With PBE0-D3(BJ)//ωB97X-D3(BJ), we obtain for gas-phase dissociative attachment (e + WF2(NH2) → NH2⁻ + WF2) (remark: not checked against measurements; a ground state's spin is unsure) a thermochemical threshold energy at 0 K of 3.38 eV.
With B2GP-PLYP-D3(BJ)//ωB97X-D3(BJ), we obtain for the formation of the Ta(OH)⁺/Cl⁻ ion pair in electron collisions with free TaCl(OH) molecules (remark: not checked against measurements; a ground state's spin is unsure) a thermochemical threshold energy at 0 K of 8.52 eV.
Calculations on the gas-phase dissociative ionization e⁻ + MoF3Cl3 → MoF3Cl2 + Cl⁺ + 2 e⁻ with PBE0-D3(BJ)//ωB97X-D3(BJ) (remark: not checked against measurements) yield a thermochemical threshold energy at 0 K of 14.59 eV.
With B2GP-PLYP-D3(BJ)//ωB97X-D3(BJ), we obtain for the gas-phase dissociative electron attachment e⁻ + OsMe2 → OsMe⁻ + CH3 (remark: not checked against measurements; a ground state's spin is unsure; spin-contaminated) a thermochemical threshold energy at 0 K of 1.75 eV.